Within r²SCAN+rVV10, pinacolborane adsorbed on amorphous Al2O3 with 7.2×10¹⁴ OH/cm² (1.11 nm² cell) (remark: not checked against measurements; includes a surface proton's move; one patch of a glass that a learned potential made; the slab has a lower form) is found to have a molecular adsorption energy (negative if bound) of -1.32 eV.
Tetrakis(dimethylamido)hafnium adsorbed on a full inhibitor layer of methoxytrimethylsilane (bound by SiMe3(OMe) → SiC4H11O* + ½ H2; 2.5 per nm²), less one molecule per cell, on clean Ru(0001) (1.57 nm² cell) was studied in optB88-vdW//r²SCAN+rVV10 (remark: not checked against measurements), where its molecular adsorption energy (negative if bound) equals -1.13 eV.
Within r²SCAN+rVV10, HfCl4 adsorbed on a full inhibitor layer of 1,2,4-triazole (bound by triazole + NH2* → C2H2N3* + NH3; 3.4 per nm²) on amorphous Si3N4 with 4.3 NH2 and 4.3 NH per nm² (1.16 nm² cell) (remark: not checked against measurements; one patch of a glass that a learned potential made; the slab has a lower form) is found to have a molecular adsorption energy (negative if bound) of -1.63 eV.
Within HSE06-D3(BJ)//r²SCAN+rVV10, (ethylcyclopentadienyl)(pyrrolyl)ruthenium adsorbed on amorphous SiO2 with 4.1×10¹⁴ OH/cm² (1.45 nm² cell) (remark: not checked against measurements; one patch of a glass that a learned potential made; the slab has a lower form) is found to have a molecular adsorption energy (negative if bound) of -1.63 eV.